{"compound": "Th3HgN", "space_group": "Pm-3m", "method": "DFT-r2SCAN", "formation energy [eV per atom]": -0.8}